Simulation summary

Compound; Space group; Case; Theory; Remark; Result
BiSiSe3; R-3, #148; mobile holes (h⁺); r²SCAN + SOC; The undoped crystal's own electrons and holes change the coefficient by 10 μV/K or more up to 10¹⁸ per cm³ at 600 K and up to 10¹⁹ at 900 K, and the second set's often at heavier doping and lower temperature too. Those values hang on the gap, and on giving electrons and holes the same relaxation time. r2SCAN usually makes a gap too narrow. HSE06 gives these bands a gap of 0.72 eV; "(PF/τ)_max (300 K, abs(S) ≥ 100 μV/K) 3.3 ×10¹⁰ W/(m K² s); (PF/τ)_max (600 K, abs(S) ≥ 100 μV/K) 12 ×10¹⁰ W/(m K² s)"
high-temperature clinoenstatite (magnesium metasilicate); -; mobile holes (h⁺); HSE06 + SOC; -; "maximum PF/τ at room temperature 7.1 ×10¹⁰ W/(m K² s); maximum PF/τ at 600 K 11 ×10¹⁰ W/(m K² s); maximum PF/τ at 900 K 11 ×10¹⁰ W/(m K² s)"